With binary-encounter-Bethe (BEB) theory on Hartree-Fock orbitals with an ωB97M-V threshold, we obtain for gaseous GaCl3(AsH3) (name: (arsine)trichlorogallium) (remark: this method missed its lab check) a σ_max (total electron-impact ionization) of 16.3 Å².

Calculations on gaseous TiCpMe3 (name: (cyclopentadienyl)trimethyltitanium) with binary-encounter-Bethe (BEB) theory on G0W0 levels//ωB97X-D3(BJ) (remark: not checked against measurements) yield a σ_max (total electron-impact ionization) of 26.6 Å² and an electron energy at which the ionization cross section peaks of 71 eV.